Simulation summary

wurtzite gallium nitride, nitrogen vacancy defect adjacent to substitutional indium on the gallium site, lowest-energy structure taken separately for each charge by HSE06 (remark: not checked against measurements) → transition level above valence band (+2/+1) 0.00 eV, pressure coefficient of the transition level's height above the valence band (+2/+1) -37 meV/GPa, pressure coefficient of the transition level's depth below the conduction band (+2/+1) 75 meV/GPa
wurtzite aluminum nitride, substitutional hafnium on the aluminum site adjacent to substitutional carbon on the nitrogen site, lowest-energy structure taken separately for each charge by r2SCAN (remark: one charge would lose its carrier to a band; not checked against measurements) → transition level above valence band (0/-1) 4.96 eV, pressure coefficient of the transition level's height above the valence band (0/-1) 15 meV/GPa, pressure coefficient of the transition level's depth below the conduction band (0/-1) 27 meV/GPa
magnesium oxide in Fm-3m, substitutional vanadium on the magnesium site, overall spin moment 0 μB when the defect charge is +3, 1 μB when it is +2 by HISS (remark: this method missed its lab check) → transition level above valence band (+3/+2) 0.45 eV, transition level below conduction band (+3/+2) 7.36 eV
OH-on-Te defect in unsupported monolayer GaTe by r2SCAN+rVV10 with spin–orbit coupling (remark: such values missed their lab check) → transition level above valence band (+1/0) 0.69 eV, transition level below conduction band (+1/0) 1.02 eV, transition level relative to the vacuum level (+1/0) -4.72 eV, transition level above valence band (0/-1) 1.10 eV, transition level below conduction band (0/-1) 0.61 eV, transition level relative to the vacuum level (0/-1) -4.31 eV
cristobalite-like germanium diselenide in I-42d, substitutional lithium on the germanium site by r2SCAN+rVV10 with HSE06 band edges (remark: a charge may not be stable) → transition level above valence band (0/-1) 0.79 eV, transition level below conduction band (0/-1) 1.58 eV
B-niobium pentoxide, tungsten interstitial by r2SCAN with HSE06 band edges (remark: a lower state may be missing; spin-orbit coupling matters here, and is left out; less sure for a partly filled d or f shell; an unsure finite-size correction; the host's gap is unsure; the guest may have taken a host atom's site) → transition level above valence band (+6/+4) 2.72 eV, transition level below conduction band (+6/+4) 1.34 eV
HZO in Pc, oxygen vacancy defect adjacent to substitutional magnesium on the hafnium site, at an O site coordinated by 2 Hf and 1 Zr (mean distance 2.11 Å), magnetic moment 0 μB in charge state 0 and 1 μB in charge state -1 by HSE06 → transition level above valence band (0/-1) 4.44 eV, transition level below conduction band (0/-1) 1.18 eV
IGZO in P2/m, substitutional lithium on the zinc site adjacent to substitutional fluorine on the oxygen site, with an ordered cation distribution, O site with local environment 3 In + 1 Zn, mean neighbour distance 2.12 Å, net spin moment 1 μB when the charge is +1 and 0 μB when it is 0, in a metastable geometry when it is +1 by HSE06 → transition level above valence band (+1/0) 0.20 eV, transition level below conduction band (+1/0) 2.82 eV